- triclinic Ca3Mg2FeC6O18 (P-1): r2SCAN+U net spin moment 0.0 μ_B/atom
- cubic CoPSe (P213): r²SCAN net spin moment 0.0 μ_B/atom
- tetragonal ThCeO4 (I41/amd): r²SCAN net spin moment 0.0 μ_B/atom
- monoclinic Ga2LuLaO6 (C2/c): r²SCAN net spin moment 0.0 μ_B/atom
- cubic SrKCsSi4 (P213): r²SCAN net spin moment 0.0 μ_B/atom
- triclinic Pd5CaC3 (P-1): r²SCAN (remark: the magnetic order is undecided) net spin moment 0.0 μ_B/atom
- orthorhombic Cd3Cu7Ni5Sc3 (Amm2): r2SCAN+rVV10 net spin moment 0.0 μ_B/atom
- Li5N (C2/c): r²SCAN net spin moment 0.0 μ_B/atom
- tetragonal CuCaSeF (P4/nmm): r²SCAN net spin moment 0.0 μ_B/atom
- orthorhombic TiMn2O6 (Pmn21): r²SCAN net spin moment 0.0 μ_B/atom
- V3MnFe2 (P4/mmm): r²SCAN net spin moment 0.3 μ_B/atom
- monoclinic Ga2Te (C2/m): r2SCAN+rVV10 net spin moment 0.0 μ_B/atom
- orthorhombic Sc3O4 (Cmcm): r²SCAN net spin moment 0.0 μ_B/atom
- MnZrSe3 (P21/m): r2SCAN+rVV10 net spin moment 0.0 μ_B/atom
- rhombohedral GaMgCl3 (R3c): r²SCAN net spin moment 0.0 μ_B/atom
- trigonal ordered Ba0.4Ca0.6O (P3): r²SCAN net spin moment 0.0 μ_B/atom